amorphous InGaZnO4, O atom (bonded to 2 In, 1 Ga and 1 Zn; 3.93 Å from the defect) at interstitial H (charge -1; as a hydroxyl; nearest metals Ga at 2.4 Å, Ga at 2.4 Å, Zn at 2.6 Å, Zn at 3.1 Å and Zn at 3.1 Å) | HSE06 on r²SCAN geometries (remark: such values missed their lab check; a learned potential made the glass; metals trap two of the electrons, and in HSE06 such forms are almost never as stable as charge +1; includes a lasting rearrangement of the glass) | ¹⁷O quadrupole coupling constant (C_Q): 3.00 MHz